CaZn2Sb2 (space group P-3m1, #164) (at 6 GPa) was studied in r2SCAN meta-GGA, where its change in volume equals -9.221 %. Within DFT (PBEsol), Ga (space group Cmce) (at 5 GPa) is found to have a change in volume of -6.687 %. L10 AuCu (at 3 GPa) was studied in DFT (PBEsol), where its change in volume equals -1.660 %. Within PBE+D3(BJ), CdCl2-type CdBr2 (space group R-3m) (at 1 GPa) is found to have a change in volume of -4.401 %.